{"compound": "InGaZnO4 in a low-density amorphous state at 5.24 g/cm³", "system": "Ga atom (bonded to 4 O; 3.92 Å from the defect) at an O vacancy holding one H (charge +1; as H on metal; the missing O was bonded to 2 In and 2 Zn; nearest metals In at 2.0 Å, Zn at 2.2 Å, In at 2.2 Å, Zn at 2.3 Å and Ga at 3.4 Å)", "method": "HSE06 on r2SCAN geometries", "remark": "such values missed their lab check; a learned potential made the glass", "quadrupole coupling C_Q of ⁷¹Ga [MHz]": 19.7}